Calculated properties

[r²SCAN+rVV10] strontium niobium selenide (SrNbSe3) in Pnma: magnetic moment per atom = 0.0 μ_B/atom
[r²SCAN+rVV10] RuNF2 in Cc: magnetic moment per atom = 0.0 μ_B/atom
[r²SCAN+rVV10] PtSeO3 in P21/m: mass per unit volume = 7.35 g cm⁻³, cohesive energy E_c = 4.10 eV/atom
[r²SCAN] aluminum tungsten oxide (Al2WO6) in Pbcn: V/N = 9 Å³/atom
[r²SCAN+U] chromium titanium oxide (CrTiO4) in I-4: V/N = 10 Å³/atom
[r²SCAN+DMFT at 600 K with a fixed double counting, paramagnetic] Ti4Fe2AlC5 in P63/mmc, double counting: fixed, bands: r2scan, kelvin: 600: DMFT spectral gap in the paramagnetic state = 0.0 eV, m*/m_DFT from DMFT = 1.26, DMFT electronic specific heat coefficient per formula unit = 7.9 mJ/(mol K²), maximum persistent local moment μ_loc (one Cartesian component, paramagnetic DMFT) = 0.24 μ_B, maximum instantaneous local moment along a single axis (DMFT) = 1.70 μ_B
[r²SCAN] CrThS3 in Pnma: V/N = 21 Å³/atom
[GGA-PBEsol] Ti3Ni8Zn5 intermetallic in Pm-3m, (210) facet, non-spin-polarized: surface energy = 2.2 J/m^2